DFT results

PET-MAD-S 1.6+D3(BJ) (machine-learned potential) predicts that Zn3HgS3Se in R3m, no. 160 has a G_VRH of 25.87 GPa, a polycrystalline Young's modulus (Hill) of 68.88 GPa, a second-order elastic constant C11 of 104.8 GPa, a second-order elastic constant C12 of 48.02 GPa, a second-order elastic constant C13 of 44.62 GPa and a second-order elastic constant C33 of 130.4 GPa.
DFT-PBEsol gives an InPdTb(10-10) slab in P-62m, no. 189 (d_slab = 6.6 Å) (remark: doubtful: the average over energy may be far from the value at the Fermi level itself, and can even change the other way) a density of electronic states g(E) within roughly 0.2 eV on either side of the Fermi level of 2.920 states/eV per atom.
SevenNet-0 (machine-learned potential) predicts that a niobium dopant on an aluminum site (11-fold site) in Al3Cu2 in P-3m1, no. 164 (1 out of 18) has a ΔE_sub of 0.1 eV.
HSE06+D3 predicts that cadmium bromide in R-3m, no. 166 has an atomic volume of 30 Å3/atom.
DFT-r2SCAN predicts that a neutral Cu-on-As antisite in SrCuAs in I41md (54-atom cell) has an average outward breathing displacement of the defect's nearest neighbours of 0.029 Å and a greatest distance moved by any host atom of 0.067 Å.
vdW-DF predicts that a neutral vacancy on the nitrogen sublattice in cristobalite-type PNO in I212121, no. 24 (48-atom supercell, referenced to the pure elements) (remark: doubtful: it includes the strain energy of another functional's geometry) has a ΔEf of 2.4 eV.
vdW-DF3-opt1 gives GeScBiTe4 in I-4m2 a computed bandgap of 0.0 eV.
r²SCAN+D3(BJ)-ATM predicts that a phosphorus dopant on a nitrogen site (site 2 of 2) in InHf4N3 in P63/mmc, no. 194 (1 out of 18) has a ΔE_sub of 2.7 eV.
DFT-PBEsol predicts that Ga2InSb3 in Cmc21, no. 36 has a ΔHf of -0.1 eV/atom.
DFT-PBEsol gives a neutral vacancy on the gadolinium sublattice in Cu2GdO4 in I41/a, no. 88 (28-atom supercell, referenced to the pure elements) a ΔEf of 10.4 eV.
DFT-HSE06 gives a mercury dopant on a zinc site in CZTS in Pmn21, no. 31 (1 out of 4) a computed widest band gap in the vicinity of the Fermi level of 1.157 eV and a computed electronic gap between occupied and empty levels of 1.157 eV.
DFT (LDA) gives a neutral vacancy on the molybdenum sublattice (site 4 of 4) in Mo4SSe6Te in Pm, no. 6 (24-atom supercell, referenced to the pure elements) (remark: doubtful: it includes the strain energy of another functional's geometry) a ΔEf of 5.1 eV.
MACE-MPA-0 (machine-learned potential) gives InRuO4 in P2/c, no. 13 (remark: not the ground state) a G_VRH of 50.03 GPa, a polycrystalline Young's modulus (Hill) of 133.5 GPa, a νH of 0.334, an isotropic aggregate VP of 5.610 km/s, an isotropic aggregate VS of 2.801 km/s and a Debye temperature (elastic) of 407.0 K.
DFT-PBEsol predicts that a neutral vacancy on the germanium sublattice (site 1 of 7) in SnGe13 in Imm2, no. 44 (supercell size: 28 atoms) has a density of electronic states g(E) within roughly 0.4 eV on either side of the Fermi level of 0.186 states/eV per atom.
PET-MAD-S 1.6 (machine-learned potential) gives Ru3Nb3GeSi2 in P-62m, no. 189 a ΔHf of -0.6 eV/atom.
HSE06+D3(BJ) gives a two-dimensional (2D) nanosheet of Sn2V2S5Se3 in Cm, no. 8 (2 layers thick) (remark: doubtful: this k-mesh is coarse for a metal) an electron work function of 6.5 eV.
r²SCAN+rVV10 predicts that AlIn2PSbAs in Pm, no. 6 has an electron effective mass m* of 0.05 mₑ.
DFT-r2SCAN gives KBaHgSb in F-43m a harmonic mean of the directional hole effective masses of 0.417 mₑ.
PBEsol+DMFT predicts that a NiPd2(001) slab in I4/mmm, no. 139 (d_slab = 16.3 Å) has a maximum long-time d-shell magnetic moment in the paramagnetic phase of 0.720 Bohr magnetons, a largest instantaneous d-shell magnetic moment of 1.063 Bohr magnetons and a mass enhancement m*/m of 2.138.
r²SCAN+rVV10 gives Bi substituting for Mo (site 3 of 3) in TaMo3Se8 in Pm (1 in 6) a density of electronic states g(E) within roughly 0.4 eV on either side of the Fermi level of 0.362 states/eV per atom.
DFT-r2SCAN predicts that the (100) surface of CaRhPtGa2 in P4/nmm (6.4 Å film) has an electron work function of 4.1 eV.
DFT-r2SCAN gives an arsenic dopant on a sulfur site (site 3 of 5) in Zn7S5Te2 in P1, no. 1 (1 out of 10) a lattice constant a of 3.883 Å, a cell length b of 8.966 Å, a c-axis lattice parameter of 9.813 Å, an avg. dopant–NN distance (4 neighbors) of 2.367 Å and a ΔV/V (per-atom volumes) of 0.712 %.
HISS predicts that a NiBa2O4(001) slab in I4/mmm, no. 139 (d_slab = 19.3 Å) has an electron work function of 4.4 eV.
DFT-r2SCAN gives Al substituting for Ni (next to 8 Cu and 4 Ni) in RhNi5Cu6 in P2/m (1 in 10) a lattice constant a of 4.386 Å, a cell length b of 5.030 Å, a c-axis lattice parameter of 6.182 Å, an avg. dopant–NN distance (12 neighbors) of 2.527 Å and a ΔV/V (per-atom volumes) of 0.732 %.
DFT-r2SCAN gives a neutral V vacancy (8-fold site) in Ta3V7Ge6 in P-62m (32-atom cell) an average outward breathing displacement of the defect's nearest neighbours of -0.072 Å and a greatest distance moved by any host atom of 0.093 Å.
DFT-PBEsol gives the (110) surface of Ir3Pt in P4/mmm (9.6 Å film) a specific surface energy of 3.0 J/m².
DFT-r2SCAN gives Ca substituting for Zn in wurtzite ZnO in P63mc (1 in 18) a spectral reflectance at 589 nm of 12.00 %, a refractive index n (λ = 589 nm) of 1.994, an extinction coefficient k at 589 nm of 0.316, a refractive index n (λ = 193 nm) of 2.076 and an extinction coefficient k at 193 nm of 0.437.
DFT-r2SCAN predicts that AuPt8 in Immm, no. 71 has a computed bandgap of 0.0 eV.
DFT-HSE06 predicts that Re substituting for Pt in PtTe2 in P-3m1 (1 in 9) has a density of electronic states g(E) within roughly 0.4 eV on either side of the Fermi level of 0.293 states/eV per atom.
r²SCAN+D3(BJ) predicts that a sheet of Bi2Sb4Se3Te6 in Cm (1 layer) has a ΔHf of -0.2 eV/atom.
DFT-PBEsol gives a ZnBe3O4(100) slab in I-42m, no. 121 (d_slab = 10.0 Å) a specific surface energy of 3.1 J/m².
PET-OMat-S (machine-learned potential) predicts that a neutral vacancy on the niobium sublattice (site 3 of 6) in SnPtNb14 in Cmmm, no. 65 (32-atom supercell, referenced to the pure elements) has a ΔEf of 3.5 eV.